Computed values

Ga on Al's site near the interface of Al2O3 on Al0.25Ga0.75N(0001), 3.1 Å into the amorphous Al2O3 from interface 2, the N face, (000-1), of Al0.25Ga0.75N against Al2O3, at a site bonded to 4 O by r²SCAN (remark: one site in one model; shallow levels aren't counted) => stable charge across the gap of Al0.25Ga0.75N 0.00 e
substitutional Ga on the Si site near the interface of Si3N4 on the polar faces of Al0.25Ga0.75N, 3.7 Å into the amorphous Si3N4 from interface 2, the N face, (000-1), of Al0.25Ga0.75N against Si3N4, at a site bonded to 4 N by TASK (remark: one site in one model; shallow levels aren't counted) => stable charge across the gap of Al0.25Ga0.75N -1 e